We ran GGA-PBEsol on bulk self-diffusion of copper (remark: the same calculation in r2SCAN missed its lab check) and found that its Cu vacancy formation energy is 1.26 eV and its Cu self-interstitial formation energy is 3.63 eV.